DFT results

Q: What does r2SCAN+SOC give for SrAuBi in I4₁md (remark: doubtful: it includes the strain energy of another functional's geometry)?
A: The formation energy per atom is -0.7 eV/atom.

Task: estimate the DFT-r2SCAN result for WMoSi₃C₅ in R3m.
Answer: formation energy per atom 0.1 eV/atom

Task: estimate the MACE-MPA-0 (machine-learned potential) result for Ti₂SiMoC₄ in P3m1.
Answer: formation energy per atom 0.0 eV/atom

Q: What does MS-B86bl give for Cu4Se3 in I41/amd (remark: doubtful: it includes the strain energy of another functional's geometry)?
A: The formation energy per atom is 0.1 eV/atom.

Task: estimate the PBE+U result for TlPVO₄ in C2/c.
Answer: formation energy per atom -2.3 eV/atom

Task: estimate the rev-vdW-DF2 result for Hf₂VS₄Se₂ in Cm.
Answer: formation energy per atom -1.3 eV/atom

Q: What does DFT-PBEsol give for V₃Fe₄ in I4/mmm (remark: doubtful)?
A: The formation energy per atom is -0.1 eV/atom.

Q: What does DFT-r2SCAN give for Ca₂Hg₃Cu₂ in C2/m?
A: The formation energy per atom is -0.3 eV/atom.

Q: What does MS2 give for Cs₄CrS₄ in I4̄2m (remark: doubtful: it includes the strain energy of another functional's geometry)?
A: The formation energy per atom is -1.2 eV/atom.

Q: What does DFT-r2SCAN give for BaOsGeO₆ in P312?
A: The formation energy per atom is -1.9 eV/atom.

Task: estimate the DFT-PBEsol result for SrCaMgPAs in Cmc2₁.
Answer: formation energy per atom -1.1 eV/atom

Task: estimate the r2SCAN+rVV10 result for Ti₂Fe₂Rh₂GaAl in P4̄m2.
Answer: formation energy per atom -0.7 eV/atom

Q: What does PET-OMat-S (machine-learned potential) give for V₂FeNi₃ in P4/mmm?
A: The formation energy per atom is -0.1 eV/atom.

Q: What does DFT-PBEsol give for CaSrZn₂Sn₂ in P3̄m1?
A: The formation energy per atom is -0.5 eV/atom.

Q: What does r2SCAN+D3(BJ) give for WVS₂Se₂ in P6̄m2?
A: The formation energy per atom is -0.9 eV/atom.

Q: What does MACE-MPA-0 (machine-learned potential) give for Nb₄W₂CoCu in R3̄m?
A: The formation energy per atom is 0.1 eV/atom.

Task: estimate the HSE06+D3(BJ) result for Bi4Se3Te3 in R-3m (remark: doubtful: it includes the strain energy of another functional's geometry).
Answer: formation energy per atom -0.3 eV/atom

Q: What does DFT-r2SCAN give for cubic perovskite CsMgF₃ (starting from the P4/mbm structure)?
A: The formation energy per atom is -3.5 eV/atom.

Task: estimate the rev-vdW-DF2 result for MgTaPd₆ in P4/mmm.
Answer: formation energy per atom -0.5 eV/atom

Task: estimate the r2SCAN+D3(BJ) result for C6H22Cl4N2Sn in P-1.
Answer: formation energy per atom -0.4 eV/atom

Q: What does DFT-r2SCAN give for Pb4S3Te in C2/m?
A: The formation energy per atom is -0.6 eV/atom.

Q: What does DFT-PBEsol give for LiGaGeO₄ in I4̄?
A: The formation energy per atom is -1.9 eV/atom.

Task: estimate the DFT-HSE06 result for K3GaH2F4 in C2/m.
Answer: formation energy per atom -2.0 eV/atom

Q: What does MACE-MPA-0 (machine-learned potential) give for Sr₄CuO₅ in I4/m?
A: The formation energy per atom is -2.3 eV/atom.